Computed values

We ran r2SCAN+D3(BJ) on ordered HgS0.75Te0.25 (Pmn2_1) (remark: doubtful: it includes the strain energy of another functional's geometry) and found that its energy of formation is -0.2 eV per atom. When the (010) surface of VHf3NbC5 (Imm2) (6.7 Å film) is calculated with r2SCAN, the density of states within about 0.2 eV of the Fermi level is 0.281 states/eV per atom. When In substituting for Sn (site 2 of 4) in VSn4S3Se7 (P3m1) (1 in 12) is calculated with rVV10, the density of states within about 0.4 eV of the Fermi level is 0.424 states/eV per atom, the spin polarisation near the Fermi level is 38.49 % and the largest spin moment on one atom is 1.477 μB. We ran SG4 on a Bi_Mo center in A15 Mo3Ge (sublattice concentration 1/24) (remark: doubtful: it includes the strain energy of another functional's geometry) and found that its substitution energy is 4.1 eV. We ran HISS on the (10-10) surface of LaPd2Ga (P63/mmc) (11.4 Å film) and found that its calculated band gap is 0.0 eV. We ran WC on a (100)-oriented surface of LaOsGe3 (I4mm) (17.7 Å thick) and found that its calculated band gap is 0.0 eV. When a (110)-oriented surface of YSc2Al (P4mm) (7.0 Å thick) is calculated with BEEF-vdW, the work function is 3.4 eV. We ran SevenNet-l3i5 (machine-learned potential) on RuNi5Cu2 (Immm) and found that its bulk modulus is 207 GPa. When a free-standing 2D crystal of ScBi2SbSe6 (Cm) (1L) is calculated with r2SCAN (remark: doubtful), the ionization potential is 5.9 eV. We ran PET-MAD-S 1.6 (machine-learned potential) on Hf substituting for Zr in ZrTa3C4 (Pmmm) (1 in 4) and found that its substitution energy is -0.2 eV. When a Ge_Si center in CdI2-type SiS2 (P-3m1) (sublattice concentration 1/9) is calculated with LDA, the calculated widest gap near the Fermi level is 1.044 eV and the calculated gap between filled and empty levels is 1.044 eV. When the (100) surface of YRuSn3 (I4mm) (7.0 Å film) is calculated with r2SCAN, the mean distance to the nearest neighbour is 2.706 Å. We ran r2SCAN+rVV10 on a neutral V_Cs center in CsH6AsC2Se2 (C2/c) (relative to the pure elements, supercell of 48 atoms) and found that its defect formation energy is 4.5 eV. We ran PET-OMat-S (machine-learned potential) on NaCaP (F-43m) and found that its volume is 26 Å³ per atom. When a (010) film of TlF (about 9 Å thick, with In for the outermost Tl) is calculated with GW (G0W0@r2SCAN), the calculated smallest direct gap is 4.519 eV. We ran LDA on a (11-20)-oriented surface of InGaAl3Sb5 (R3m) (8.8 Å thick) (remark: doubtful: it includes the strain energy of another functional's geometry) and found that its surface energy is 0.6 J/m². When a neutral V_Ca center (next to 7 Cu) in Ca4Cu3Al (Pmm2) (supercell size: 32 atoms) is calculated with optB88-vdW, the density of states within about 0.4 eV of the Fermi level is 0.653 states/eV per atom. We ran r2SCAN on SrY4Pt4 (C2/m) and found that its volume is 26 Å³ per atom. We ran r2SCAN on an As_P center (site 1 of 2) in La4SbP2Se (P2/m) (sublattice concentration 1/8) and found that its density of states within about 0.4 eV of the Fermi level is 0.305 states/eV per atom. We ran PBEsol on a (010)-oriented surface of ordered ScSe0.8S0.2 (Immm) (5.3 Å thick) and found that its work function is 3.4 eV. We ran PBEsol on VPd5 (Cmmm) and found that its density of states within about 0.2 eV of the Fermi level is 1.036 states/eV per atom, its spin polarisation near the Fermi level is 25.53 %, its shear modulus (Hill average) is 80.34 GPa, its Young's modulus (Hill average) is 213.7 GPa, its largest spin moment on one atom is 0.567 μB and its Poisson's ratio (Hill average) is 0.330. When a neutral Zr_i center in Ni2ZrSnO6 (R3) (supercell size: 40 atoms) is calculated with HISS (remark: not the ground state), the calculated gap between filled and empty levels is 1.533 eV, the net spin moment of the cell is 14 μB and the largest spin moment on one atom is 1.746 μB. When NiTeO4 (Imma) is calculated with PBEsol (remark: not the ground state), the net moment is 0.3 μB per atom. When a neutral V_P center (site 2 of 2) in Rb2P3 (Fmmm) (supercell size: 30 atoms) is calculated with r2SCAN, the net spin moment of the cell is 1 μB and the largest spin moment on one atom is 0.199 μB.